We ran scalar-relativistic r2SCAN on the Ne–Kr pair (neutral atoms, isolated) (lowest electronic state found, the interaction energy over the bare nuclei's repulsion) (remark: this method missed its lab check on noble gases' repulsion below 80 eV) and found that its V(r)/[Z₁Z₂e²/(4πε₀r)] at a separation of 1 Å is 0.0125, its V(r)/[Z₁Z₂e²/(4πε₀r)] at a separation of 1.1 Å is 0.00943, its V(r)/[Z₁Z₂e²/(4πε₀r)] at a separation of 1.2 Å is 0.00736, its V(r)/[Z₁Z₂e²/(4πε₀r)] at a separation of 1.3 Å is 0.00585, its V(r)/[Z₁Z₂e²/(4πε₀r)] at a separation of 1.4 Å is 0.00463 and its V(r)/[Z₁Z₂e²/(4πε₀r)] at a separation of 1.5 Å is 0.00361.